DFT results

AuGa₂IrLa (P4/nmm), Mössbauer signal from 193Ir nuclei | r2SCAN meta-GGA | quadrupole splitting (Ir) -1.13 mm/s | field gradient Vzz (Ir) -7.34 ×10²¹ V/m² | field gradient's asymmetry (Ir) 0.00
CoIrMnV (Pmmm), Mössbauer signal from 193Ir nuclei | r2SCAN meta-GGA | quadrupole splitting (Ir) 1.84 mm/s | field gradient Vzz (Ir) 10.9 ×10²¹ V/m² | field gradient's asymmetry (Ir) 0.76
Ga₂Ir₂RhSnY₃ (Amm2), Mössbauer signal from 193Ir nuclei | r2SCAN meta-GGA | quadrupole splitting (Ir) 5.04 mm/s | field gradient Vzz (Ir) 32.5 ×10²¹ V/m² | field gradient's asymmetry (Ir) 0.19
Mg3Au2Ga2 (Cmmm), 197Au Mössbauer spectrum | r2SCAN meta-GGA | quadrupole splitting (Au) -0.82 mm/s | field gradient Vzz (Au) -7.68 ×10²¹ V/m² | field gradient's asymmetry (Au) 0.15
Hf4Pt3Au (Pm), 197Au Mössbauer spectrum | r2SCAN meta-GGA | quadrupole splitting (Au) 3.61 mm/s | field gradient Vzz (Au) 34.0 ×10²¹ V/m² | field gradient's asymmetry (Au) 0.04
As₂AuHf₆ (P6̄2m), Mössbauer signal from 197Au nuclei | r2SCAN meta-GGA | quadrupole splitting (Au) 1.08 mm/s | field gradient Vzz (Au) 10.2 ×10²¹ V/m² | field gradient's asymmetry (Au) 0.00
BiIrO₈Y₂ (Cmmm), Mössbauer signal from 193Ir nuclei | r2SCAN meta-GGA | quadrupole splitting (Ir) -0.94 mm/s | field gradient Vzz (Ir) -5.91 ×10²¹ V/m² | field gradient's asymmetry (Ir) 0.40
CoIr₂Rh₉ (P4/mmm), Mössbauer signal from 193Ir nuclei | r2SCAN meta-GGA | quadrupole splitting (Ir) -0.09 mm/s
AuLa₂Pd₃Sb₄ (P4̄m2), Mössbauer signal from 197Au nuclei | r2SCAN meta-GGA | quadrupole splitting (Au) -0.67 mm/s | field gradient Vzz (Au) -6.35 ×10²¹ V/m² | field gradient's asymmetry (Au) 0.00
IrSn₂Sr (P2₁/m), Mössbauer signal from 193Ir nuclei | r2SCAN meta-GGA | quadrupole splitting (Ir) 0.71 mm/s | field gradient Vzz (Ir) 4.13 ×10²¹ V/m² | field gradient's asymmetry (Ir) 0.85
Ca2Ni3IrAs4 (P-4m2), 193Ir Mössbauer spectrum | r2SCAN meta-GGA | quadrupole splitting (Ir) -1.86 mm/s | field gradient Vzz (Ir) -12.0 ×10²¹ V/m² | field gradient's asymmetry (Ir) 0.00
AuCaGe (Imm2), Mössbauer signal from 197Au nuclei | r2SCAN meta-GGA | quadrupole splitting (Au) 4.29 mm/s | field gradient Vzz (Au) 40.3 ×10²¹ V/m² | field gradient's asymmetry (Au) 0.12
Au₂Ca₅Pt₂ (Cmce), Mössbauer signal from 197Au nuclei | r2SCAN meta-GGA | quadrupole splitting (Au) 0.14 mm/s | field gradient Vzz (Au) 1.29 ×10²¹ V/m² | field gradient's asymmetry (Au) 0.32
AuMg₂Zn (Cmcm), Mössbauer signal from 197Au nuclei | r2SCAN meta-GGA | quadrupole splitting (Au) 0.63 mm/s | field gradient Vzz (Au) 5.87 ×10²¹ V/m² | field gradient's asymmetry (Au) 0.15
AuNNi₃ (Pmmm), Mössbauer signal from 197Au nuclei | r2SCAN meta-GGA | quadrupole splitting (Au) -0.38 mm/s | field gradient Vzz (Au) -3.52 ×10²¹ V/m² | field gradient's asymmetry (Au) 0.20
AuPt₂Y₃Zn₃ (P6̄2m), Mössbauer signal from 197Au nuclei | r2SCAN meta-GGA | quadrupole splitting (Au) 0.63 mm/s | field gradient Vzz (Au) 5.93 ×10²¹ V/m² | field gradient's asymmetry (Au) 0.00
CuIr₂Ti (P4/mmm), Mössbauer signal from 193Ir nuclei | r2SCAN meta-GGA | quadrupole splitting (Ir) 2.41 mm/s | field gradient Vzz (Ir) 15.0 ×10²¹ V/m² | field gradient's asymmetry (Ir) 0.49
CoIrLa₈Pd₂ (P2/m), Mössbauer signal from 193Ir nuclei | r2SCAN meta-GGA | quadrupole splitting (Ir) -3.89 mm/s | field gradient Vzz (Ir) -22.4 ×10²¹ V/m² | field gradient's asymmetry (Ir) 0.90
AsAuSb₂ (Pmm2), Mössbauer signal from 197Au nuclei | r2SCAN meta-GGA | quadrupole splitting (Au) 0.71 mm/s | field gradient Vzz (Au) 6.65 ×10²¹ V/m² | field gradient's asymmetry (Au) 0.07
Ir₃SnSr₂ (R3̄m), Mössbauer signal from 193Ir nuclei | r2SCAN meta-GGA | quadrupole splitting (Ir) -2.80 mm/s | field gradient Vzz (Ir) -18.1 ×10²¹ V/m² | field gradient's asymmetry (Ir) 0.05
IrO₄Rh (Cmmm), Mössbauer signal from 193Ir nuclei | r2SCAN meta-GGA | quadrupole splitting (Ir) -3.42 mm/s | field gradient Vzz (Ir) -20.3 ×10²¹ V/m² | field gradient's asymmetry (Ir) 0.75
C16H14AuI3N2S4 (P21/m), 197Au Mössbauer spectrum | r²SCAN+rVV10 | quadrupole splitting (Au) -5.33 mm/s | field gradient Vzz (Au) -48.5 ×10²¹ V/m² | field gradient's asymmetry (Au) 0.46
ScPd2AuZn2 (P-3m1), 197Au Mössbauer spectrum | r2SCAN meta-GGA | quadrupole splitting (Au) 1.57 mm/s | field gradient Vzz (Au) 14.8 ×10²¹ V/m² | field gradient's asymmetry (Au) 0.00
AuCu₂Sr₂ (C2/m), Mössbauer signal from 197Au nuclei | r2SCAN meta-GGA | quadrupole splitting (Au) 2.47 mm/s | field gradient Vzz (Au) 23.3 ×10²¹ V/m² | field gradient's asymmetry (Au) 0.05
La8RhIr3Au4 (R-3m), 193Ir Mössbauer spectrum | r2SCAN meta-GGA | quadrupole splitting (Ir) -0.67 mm/s | field gradient Vzz (Ir) -4.32 ×10²¹ V/m² | field gradient's asymmetry (Ir) 0.19
CuAuSbTe (R-3m), 197Au Mössbauer spectrum | r2SCAN meta-GGA | quadrupole splitting (Au) -0.02 mm/s
Mg3Ir2PtIn3 (P-62m), 193Ir Mössbauer spectrum | r2SCAN meta-GGA | quadrupole splitting (Ir) 1.19 mm/s | field gradient Vzz (Ir) 7.71 ×10²¹ V/m² | field gradient's asymmetry (Ir) 0.00
CaIr₂Y₂ (P4/mbm), Mössbauer signal from 193Ir nuclei | r2SCAN meta-GGA | quadrupole splitting (Ir) -0.76 mm/s | field gradient Vzz (Ir) -4.69 ×10²¹ V/m² | field gradient's asymmetry (Ir) 0.59
Au₂Y₃Zn (P4/mmm), Mössbauer signal from 197Au nuclei | r2SCAN meta-GGA | quadrupole splitting (Au) -0.38 mm/s | field gradient Vzz (Au) -3.62 ×10²¹ V/m² | field gradient's asymmetry (Au) 0.00
As₄IrLa₂Pd₃ (P4̄m2), Mössbauer signal from 193Ir nuclei | r2SCAN meta-GGA | quadrupole splitting (Ir) -2.11 mm/s | field gradient Vzz (Ir) -13.7 ×10²¹ V/m² | field gradient's asymmetry (Ir) 0.00
CrGeIrO₆ (P4₂nm), Mössbauer signal from 193Ir nuclei | r2SCAN meta-GGA | quadrupole splitting (Ir) 3.47 mm/s | field gradient Vzz (Ir) 21.9 ×10²¹ V/m² | field gradient's asymmetry (Ir) 0.39
AuGa₂Rh₂ (P4/mbm), Mössbauer signal from 197Au nuclei | r2SCAN meta-GGA | quadrupole splitting (Au) 0.06 mm/s | field gradient Vzz (Au) 0.61 ×10²¹ V/m² | field gradient's asymmetry (Au) 0.00